Simulation summary

AlCdB₄ (Immm) / SevenNet-l3i5 (machine-learned potential) / ΔH_f 0.35 eV/atom